Calculated properties

* otherwise H-covered Si(001)-2×1 with rebonded SB steps, reaction B(CH3)3(g) → B(CH3)2* + CH3* (dissociative adsorption) at two neighbouring rebonded atoms at a step's foot (bare Si and bare Si), 4.73 nm² cell: rev-vdW-DF2//r2SCAN+rVV10 (remark: not checked against measurements) adsorption energy before reaction (negative if bound) -0.84 eV, energy change on going from the separated reactants to the product -2.31 eV
* low-cristobalite SiO2(101) carrying 4.9 single silanol (≡Si–OH) sites per nm², etch step (*O)2ZrF2 + H2O(g) → (*O)ZrF2(OH)···*OH (H2O adding across the Zr-O back bond; once the site has reacted with 1 HF; Zr in place of the reacting Si atom; the site also has a dative bond to *OH), periodic slab with a lateral area of 1.63 nm²: r2SCAN+rVV10 (remark: not checked against measurements) reactant adsorption energy (negative if bound) -1.00 eV, E_rxn (product minus isolated reactants) -0.25 eV, E(product) − E(separated reactants) at the best site found -0.32 eV